Calculated properties

the transition state of the gas-phase silylation VCl4 + SiHCl3 → V(SiCl3)Cl3 + HCl, doublet path by ωB97X-D3(BJ) (remark: spin-contaminated) -> r_V–Cl (breaking bond) 2.44 Å, bond order (Mayer) of the V–Cl bond undergoing cleavage 0.61, r_H–Si (breaking bond) 1.95 Å, bond order (Mayer) of the H–Si bond undergoing cleavage 0.15, V-Si distance (forming bond) 2.73 Å, V–Si Mayer bond order (forming bond) 0.54
the reactant complex of the gas-phase protolysis VCl4 + H2O2 → V(OOH)Cl3 + HCl, doublet by ωB97X-D3(BJ) -> d(V–Cl) for the bond broken by the reaction 2.18 Å, V–Cl Mayer BO (bond cleaved in the reaction) 1.05, d(H–O) for the bond broken by the reaction 0.98 Å, H–O Mayer BO (bond cleaved in the reaction) 0.93, r(V–O) for the bond made in the reaction 2.27 Å, MBO(V–O) for the bond formed during the reaction 0.34